Simulation summary

At the harmonic transition-state theory on optB88-vdW//rev-vdW-DF2 level, the surface step Al(N(CH₃)₂)(EtCp)* → Al(N(CH₃)₂)* + EtCp* on the Al/Ru-terminated RuAl(110) surface (remark: the same calculation in rev-vdW-DF2 missed its lab check on barriers; the barrier may be far too high, as the top wasn't joined to the reactant; no saddle, as the path falls straight to the products) shows a log10 of the reverse rate coefficient in s⁻¹ per surface site at 300 °C, for unit coverages of the reacting species of 8.6.
According to harmonic transition-state theory on RPBE//rev-vdW-DF2, the reaction SiH3CH3* → CH3* + SiH3* on Co/Si-terminated CoSi(100) precovered with 6.8 CH3 per nm² (1.17 nm² surface supercell) (remark: the layer rearranges into a higher form than its reference, and a lower one may exist) has a log10 of the reverse rate coefficient in s⁻¹ per surface site at 300 °C, for unit coverages of the reacting species of 4.8 and a log10(reaction probability per collision from the gas) at 300 °C, site blocking by the layer ignored of -25.8.
According to harmonic transition-state theory on RPBE//rev-vdW-DF2, the fragmentation of surface-bound Co(CO)₃ into Co(CO)₂ and CO adsorbates on Si-terminated CoSi₂(111) after preadsorption of 2.7 × 10¹⁴ Co atoms/cm² (1.12 nm² surface supercell) (remark: the program warned about an electronic state) has a log10 of the reverse rate coefficient in s⁻¹ per surface site at 300 °C, for unit coverages of the reacting species of 9.0.
At the harmonic transition-state theory on rev-vdW-DF2 level, the reaction HF* + O* → OH* + F* on Ir(100) (remark: this method missed its lab check on barriers; a lower minimum than the products' lies just after the saddle; no saddle was found on the path) shows a log10 of the reverse rate coefficient in s⁻¹ per surface site at 300 °C, for unit coverages of the reacting species of 11.0.
At the harmonic transition-state theory on RPBE//rev-vdW-DF2 level, N₂O* → NO* + N* on Rh(111) at a MeCp precoverage of 1.9 nm⁻² (1.57 nm² surface supercell) shows a log10 of the reverse rate coefficient in s⁻¹ per surface site at 300 °C, for unit coverages of the reacting species of -5.7 and a log10(reaction probability per collision from the gas) at 300 °C, site blocking by the layer ignored of -9.9.
At the harmonic transition-state theory on rev-vdW-DF2 level, the reaction Al(C2H5)(EtCp)* → Al(C2H5)* + (EtCp)* on Al-terminated NiAl(100) (remark: this method missed its lab check on barriers; no saddle, as the path falls straight to the products) shows a log10 of the reverse rate coefficient in s⁻¹ per surface site at 300 °C, for unit coverages of the reacting species of 1.0.
According to harmonic transition-state theory on rev-vdW-DF2, cleavage of SiHI₂* into SiHI* and I* on CsCl-structured RuSi(110) with Ru/Si termination and 14.4 preadsorbed Si per nm² (0.97 nm² surface supercell) (remark: this method missed its lab check on clean surfaces' barriers; the surface itself rearranges) has a log10 of the reverse rate coefficient in s⁻¹ per surface site at 300 °C, for unit coverages of the reacting species of 8.2.
At the harmonic transition-state theory on r²SCAN+rVV10//rev-vdW-DF2 level, I loss from SiH₃I* to give SiH₃* and I* on the Si-terminated (210) facet of HfSi (axis convention b < c < a) (remark: the same calculation in rev-vdW-DF2 missed its lab check on barriers; it probably has a faster way to split; no saddle was found on the path) shows a log10 of the reverse rate coefficient in s⁻¹ per surface site at 300 °C, for unit coverages of the reacting species of 11.2 and a log10 of the reactive sticking probability at 300 °C of 0.0.
According to harmonic transition-state theory on optB88-vdW//rev-vdW-DF2, the MoSi₂(101̄1) surface reaction MoBr₂* → MoBr* + Br* (hexagonal crystal structure, Si-terminated slab) (remark: the same calculation in rev-vdW-DF2 missed its lab check on barriers; the surface itself rearranges) has a log10 of the reverse rate coefficient in s⁻¹ per surface site at 300 °C, for unit coverages of the reacting species of 7.1.
At the harmonic transition-state theory on rev-vdW-DF2 level, the bond-breaking step CH₃CH₂OH* → CH₃CHOH* + H* on fluorine-precovered ruthenium (0001), 11.8 F nm⁻² (1.02 nm² surface supercell) (remark: this method missed its lab check on clean surfaces' barriers; includes a transfer of charge that depends on the cell, and is probably overstated) shows a log10 of the reverse rate coefficient in s⁻¹ per surface site at 300 °C, for unit coverages of the reacting species of -0.9.
According to harmonic transition-state theory on RPBE//rev-vdW-DF2, the CH₂N* → CH₂* + N* step on a θ-CuAl₂(101) slab with mixed Al/Cu termination (remark: the surface itself rearranges; a lower minimum than the products' lies just after the saddle) has a log10 of the reverse rate coefficient in s⁻¹ per surface site at 300 °C, for unit coverages of the reacting species of -1.2.
According to harmonic transition-state theory on optB88-vdW//rev-vdW-DF2, the reaction Si3H8* → SiH3SiH2* + SiH3* on Ni-terminated δ-Ni2Si(100) (axes b < a < c) precovered with 5.7 Cl per nm² (1.05 nm² surface supercell) (remark: the same calculation in rev-vdW-DF2 missed its lab check on clean surfaces' barriers; the layer rearranges into a higher form than its reference, and a lower one may exist; an adsorbate has partly split; only an estimate, as no saddle converged) has a log10 of the reverse rate coefficient in s⁻¹ per surface site at 300 °C, for unit coverages of the reacting species of -5.4.
At the harmonic transition-state theory on RPBE//rev-vdW-DF2 level, the decomposition of Al(CH₃)₃* to Al(CH₃)₂* + CH₃* on CH₂CHCH₂-covered Al/Co-terminated CoAl(110) at 3.3 CH₂CHCH₂/nm² (0.91 nm² surface supercell) (remark: only an estimate, as no saddle converged; DFT didn't follow the whole path) shows a log10 of the reverse rate coefficient in s⁻¹ per surface site at 300 °C, for unit coverages of the reacting species of -4.2 and a log10(reaction probability per collision from the gas) at 300 °C, site blocking by the layer ignored of -20.0.
According to harmonic transition-state theory on RPBE//rev-vdW-DF2, the reaction Si3H8* → SiH3SiH2* + SiH3* on Si-terminated PtSi(011) (axes b < a < c) precovered with 3.8 CH2CHCH2 per nm² (1.58 nm² surface supercell) (remark: the layer rearranges into a higher form than its reference, and a lower one may exist; a lower path, on which other bonds change too, may exist) has a log10 of the reverse rate coefficient in s⁻¹ per surface site at 300 °C, for unit coverages of the reacting species of -15.9 and a log10(reaction probability per collision from the gas) at 300 °C, site blocking by the layer ignored of -32.2.
According to harmonic transition-state theory on RPBE//rev-vdW-DF2, the reaction Ta(NH3)Cp(CO)2* → TaCp(CO)2* + NH3* on N-terminated ε-TaN(10-11) (remark: a pose with a barely broken bond is lower; further bonds break past the saddle) has a log10 of the reverse rate coefficient in s⁻¹ per surface site at 300 °C, for unit coverages of the reacting species of 0.2.
According to harmonic transition-state theory on r²SCAN+rVV10//rev-vdW-DF2, the Si₂H₆* → SiH₃SiH₂* + H* step on Ni/Si-terminated NiSi(111) carrying 1.9 preadsorbed N,N'-dimethylacetamidinate (Me-amd) ligands per nm² (1.54 nm² cell, Me-amd: N,N'-dimethylacetamidinate) (remark: the same calculation in rev-vdW-DF2 missed its lab check on clean surfaces' barriers; the layer rearranges into a higher form than its reference, and a lower one may exist; the search may have missed a lower arrangement of the layer; getting through the layer probably has a higher barrier) has a log10 of the reverse rate coefficient in s⁻¹ per surface site at 300 °C, for unit coverages of the reacting species of 2.2 and a log10(reaction probability per collision from the gas) at 300 °C, site blocking by the layer ignored of -0.2.
At the harmonic transition-state theory on r²SCAN+rVV10//rev-vdW-DF2 level, the conversion of adsorbed Pt(CH₃)₂(CO)₂ and adsorbed oxygen into adsorbed Pt(CH₂)(CH₃)(CO)₂ and adsorbed OH on Pt(111) (remark: the same calculation in rev-vdW-DF2 missed its lab check on barriers; a bond is so stretched that an adsorbate may be little more than its pieces; a ligand is bound by another atom than usual) shows a log10 of the reverse rate coefficient in s⁻¹ per surface site at 300 °C, for unit coverages of the reacting species of -2.1.
According to harmonic transition-state theory on RPBE//rev-vdW-DF2, the reaction ZrCp2Cl2* → ZrCpCl2* + (Cp)* on Si-terminated ZrSi2(021) (axes c < a < b) (remark: the barrier may be far too high, as the path may not begin at the reactant's lowest pose; the saddle is mainly another motion than the bond's breaking) has a log10 of the reverse rate coefficient in s⁻¹ per surface site at 300 °C, for unit coverages of the reacting species of -1.9 and a log10 of the reactive sticking probability at 300 °C of -20.3.
According to harmonic transition-state theory on rev-vdW-DF2, SiH₄* + Cl* → SiH₃* + HCl* on Mo(321) predosed to 7.2 Cl per nm² (1.11 nm² surface supercell) (remark: this method missed its lab check on clean surfaces' barriers; the barrier may be far too high, as the path may not begin at the reactant's lowest pose; the layer rearranges into a higher form than its reference, and a lower one may exist; the path's real top is probably higher; a lower path, on which other bonds change too, may exist; only an estimate, as no saddle converged) has a log10 of the reverse rate coefficient in s⁻¹ per surface site at 300 °C, for unit coverages of the reacting species of -10.6.
At the harmonic transition-state theory on r²SCAN+rVV10//rev-vdW-DF2 level, the dissociation step Mo(NH₃)(PF₃)₂(ad) → Mo(PF₃)₂(ad) + NH₃(ad) on β-Mo₂N(001) with mixed Mo/N termination (remark: the same calculation in rev-vdW-DF2 missed its lab check on barriers; the program warned about an electronic state) shows a log10 of the reverse rate coefficient in s⁻¹ per surface site at 300 °C, for unit coverages of the reacting species of 5.1.